DFT results

YAuSi (P-6m2)
functional: r²SCAN
remark: doubtful: it relaxed to a cell whose proportions differ from the given one's by over 8%
lowest zone-center optical phonon frequency (negative if imaginary): 78.59 cm⁻¹

tetragonal TiPt$_6$Pd (P4/mmm, no. 123), ε$_{biax}$ = +2% in the (001) plane, all other strains zero
functional: GGA-PBEsol
lowest zone-center optical phonon frequency (negative if imaginary): 83.80 cm⁻¹

trigonal Ga$_3$Al$_3$P$_2$Sb$_4$ (P3m1, no. 156)
functional: GGA-PBEsol
lowest zone-center optical phonon frequency (negative if imaginary): 31.87 cm⁻¹

trigonal Ta$_2$WSiC$_4$ (P3m1, no. 156)
functional: r²SCAN
lowest zone-center optical phonon frequency (negative if imaginary): 59.57 cm⁻¹

tetragonal Ni$_2$Cu$_2$Al (I4/mmm, no. 139), (001) in-plane biaxial strain of -2%
functional: EAM (force field)
lowest zone-center optical phonon frequency (negative if imaginary): 132.2 cm⁻¹

tetragonal LiBSe$_2$ (I$\bar{4}$2d, no. 122), at 1.5 GPa
functional: GGA-PBEsol
lowest zone-center optical phonon frequency (negative if imaginary): 84.81 cm⁻¹
average high-frequency dielectric constant: 6.468
long-wavelength index of refraction (isotropic average): 2.543
optical birefringence (extraordinary minus ordinary): -0.003

orthorhombic Sc$_4$PAs$_3$ (Cmmm, no. 65), +3% axial strain in the [010] direction
functional: PET-OMat-S (machine-learned potential)
lowest zone-center optical phonon frequency (negative if imaginary): 108.8 cm⁻¹

tetragonal AuGaTe$_2$ (I$\bar{4}$2d, no. 122)
functional: rev-vdW-DF2
lowest zone-center optical phonon frequency (negative if imaginary): -32.68 cm⁻¹

tetragonal Pb$_5$SSe$_3$Te (I4mm, no. 107), -2.25% axial strain in the [001] direction
functional: PET-OMat-S (machine-learned potential)
lowest zone-center optical phonon frequency (negative if imaginary): -55.86 cm⁻¹

Bi2SiO5 (Cmc21), -1.5% biaxial strain in the (100) plane
functional: r²SCAN
lowest zone-center optical phonon frequency (negative if imaginary): 54.89 cm⁻¹
average high-frequency dielectric constant: 4.585
long-wavelength index of refraction (isotropic average): 2.141

GeScSbSe (P3m1)
functional: SevenNet-l3i5+D3(BJ) (machine-learned potential)
lowest zone-center optical phonon frequency (negative if imaginary): -30.28 cm⁻¹

tetragonal Hf$_4$IrAu (P4/mmm, no. 123)
functional: r²SCAN
lowest zone-center optical phonon frequency (negative if imaginary): 63.55 cm⁻¹

tetragonal Y$_3$AuZn$_2$ (P4/mmm, no. 123)
functional: MACE-MPA-0 (machine-learned potential)
lowest zone-center optical phonon frequency (negative if imaginary): 55.58 cm⁻¹

rhombohedral Ga$_7$N$_2$P$_5$ (R3m, no. 160)
functional: GGA-PBEsol
lowest zone-center optical phonon frequency (negative if imaginary): 45.27 cm⁻¹

cubic TaIrSi (F$\bar{4}$3m, no. 216), -3% axial strain in the [111] direction
functional: PET-MAD-S 1.6 (machine-learned potential)
lowest zone-center optical phonon frequency (negative if imaginary): 203.3 cm⁻¹

hexagonal Mg$_3$Rh$_2$PtIn$_3$ (P$\bar{6}$2m, no. 189)
functional: HSE
lowest zone-center optical phonon frequency (negative if imaginary): 78.86 cm⁻¹

stannite copper cadmium tin selenide, (100) in-plane biaxial strain of -3.6%
functional: SOGGA
lowest zone-center optical phonon frequency (negative if imaginary): 27.37 cm⁻¹

trigonal LiGaSbH (P3m1, no. 156)
functional: SevenNet-l3i5+D3(BJ) (machine-learned potential)
lowest zone-center optical phonon frequency (negative if imaginary): -55.70 cm⁻¹

tetragonal Hg$_5$SSe$_4$ (I$\bar{4}$, no. 82)
functional: Stillinger-Weber (force field)
lowest zone-center optical phonon frequency (negative if imaginary): 61.50 cm⁻¹

rhombohedral CaMgSbCl (R$\bar{3}$m, no. 166)
functional: r2SCAN+D3(BJ)
lowest zone-center optical phonon frequency (negative if imaginary): 67.12 cm⁻¹

Pt2Pd2In (Immm)
functional: PET-OMat-S (machine-learned potential)
lowest zone-center optical phonon frequency (negative if imaginary): 65.03 cm⁻¹

cubic Rb$_2$LiInF$_6$ (Fm$\bar{3}$m, no. 225)
functional: DFT-LDA
lowest zone-center optical phonon frequency (negative if imaginary): 94.62 cm⁻¹

tetragonal Rh$_2$ZnIn (P4/mmm, no. 123), (110) in-plane biaxial strain of +1%
functional: HSE
lowest zone-center optical phonon frequency (negative if imaginary): 125.6 cm⁻¹

rhombohedral Al$_5$N$_2$As$_2$Sb (R3m, no. 160)
functional: GGA-PBEsol
lowest zone-center optical phonon frequency (negative if imaginary): 32.93 cm⁻¹